Calculated properties

r²SCAN gives an In dangling-bond defect (two In–As back bonds, one In–O) in the interfacial region of HfO2 on In-terminated InAs(001) (0.3 Å into the InAs from interface 1, the upper cation-terminated (001) face of InAs against HfO2, total charge 0, reaction: among the atoms of In• + HF, a step that breaks As-In and F-H and forms As-H) (remark: one path at one site in one model; not checked against measurements) an energy of the initial state relative to the neutral dangling bond alone and HF in the gas of -0.18 eV and an energy of the final state relative to the neutral dangling bond alone and HF in the gas of -0.58 eV.